Bi₃Zr₄Ti₄Sb [Amm2, orthorhombic]; DFT-r2SCAN; formation energy: -0.31 eV/atom
TaRu2Co [P4/mmm]; DFT-HSE06 (remark: doubtful: it includes the strain energy of another functional's geometry); formation energy: -0.08 eV/atom
Cu2NiSnO4 [P2/m]; DFT-PBEsol; formation energy: -0.94 eV/atom
VZr₂C [P-6m2, hexagonal]; RPA@r2SCAN; formation energy: -0.30 eV/atom
ScKSe2 [R3m]; DFT-r2SCAN; formation energy: -1.75 eV/atom
Sn₆STe₅ [C2/m, monoclinic]; MACE-MPA-0 (machine-learned potential); formation energy: -0.31 eV/atom
WScCa₂O₆ [C2/m, monoclinic]; r2SCAN+D3(BJ)-ATM; formation energy: -3.16 eV/atom
Sc₂Te [P6₃/mmc, hexagonal]; DFT-r2SCAN; formation energy: -0.73 eV/atom
ordered In₀.₂₅Al₀.₇₅P₀.₅Sb₀.₅ [R3m, rhombohedral]; DFT-r2SCAN; formation energy: -0.38 eV/atom
Rb3LaBr6 [C2/m]; SevenNet-0 (machine-learned potential); formation energy: -2.00 eV/atom
Zn₃Fe₃Ru₂OsTa₃ [Imm2, orthorhombic]; PET-OMat-S (machine-learned potential); formation energy: -0.15 eV/atom
AlGaSb2O8 [P2]; r2SCAN+D3(BJ) (remark: doubtful: it includes the strain energy of another functional's geometry); formation energy: -2.09 eV/atom
Y₂Se₃ [R-3m, rhombohedral]; optPBE-vdW; formation energy: -1.91 eV/atom
TlHHfF₆ [P1, triclinic]; SevenNet-0 (machine-learned potential); formation energy: -2.86 eV/atom
AlYO₃ [P6₃cm, hexagonal]; r2SCAN+D3(BJ)-ATM (remark: doubtful: it includes the strain energy of another functional's geometry); formation energy: -3.58 eV/atom [observed: AlYO3 (perovskite, Pnma): formation enthalpy -1813.4 kJ/mol (298 K)]
SnTi₂Hf [Pmmm, orthorhombic]; rev-vdW-DF2; formation energy: -0.19 eV/atom
V2W3C5 [Amm2]; DFT-r2SCAN; formation energy: -0.19 eV/atom
TaBiCaBaO₆ [Cm, monoclinic]; DFT-PBEsol; formation energy: -2.59 eV/atom
Al₂Ti₆O [P-3m1, trigonal]; DFT (LDA); formation energy: -0.97 eV/atom
ordered NbAs₀.₁₂₅P₀.₈₇₅ [Cmm2, orthorhombic]; DFT-r2SCAN; formation energy: -1.07 eV/atom
CdScLaMg [F-43m, cubic]; SevenNet-0 (machine-learned potential); formation energy: -0.18 eV/atom
ordered LiIn₀.₅Al₀.₅Se₂ [I-4, tetragonal]; TM (remark: doubtful: it includes the strain energy of another functional's geometry); formation energy: -0.98 eV/atom
Ni₄RhNb [F-43m, cubic]; PET-OMat-S (machine-learned potential); formation energy: -0.25 eV/atom
ordered In₀.₂₅Al₀.₇₅As [P3m1, trigonal]; DFT-r2SCAN; formation energy: -0.55 eV/atom
Ag₅ZnHf₆ [Cmm2, orthorhombic]; DFT-r2SCAN; formation energy: -0.11 eV/atom
ordered Zr₀.₇₅Ti₀.₂₅S₂ [R-3m, rhombohedral]; WC; formation energy: -1.63 eV/atom
RuZrTe [F-43m, cubic]; PET-OMat-S (machine-learned potential); formation energy: -0.68 eV/atom
Ni₄Co [Immm, orthorhombic]; SOGGA; formation energy: 0.00 eV/atom
Zn₃Ca₂Sr [P4/mmm, tetragonal]; DFT-PBEsol; formation energy: -0.18 eV/atom
Bi₄PtPd₃Sc₄ [P-43m, cubic]; PET-OMat-S (machine-learned potential); formation energy: -0.82 eV/atom
NaAsSe₂ [R3m, rhombohedral]; PET-OMAD-S (machine-learned potential); formation energy: -0.50 eV/atom
PtW₂ [I4/mcm, tetragonal]; DFT-PBEsol; formation energy: 0.11 eV/atom